First-principles data

Sn₃Bi₄ [P4̄3m]; HSE06; calculated band gap 0.26 eV
C₆H₁₆I₂N₂Pd [C2/c]; r2SCAN+rVV10; field gradient Vzz (N) -5.21 ×10²¹ V/m²; field gradient's asymmetry (N) 0.08; quadrupole coupling size (N) 2.57 MHz; highest NQR line (N) 1.98 MHz; field gradient Vzz (I) 57.9 ×10²¹ V/m²; field gradient's asymmetry (I) 0.20